DFT results

| Formula | Space group | Method | Formation energy [eV/atom] |
|---|---|---|---|
| LaCu5Si3 | Cmcm | PBEsol | -0.4 |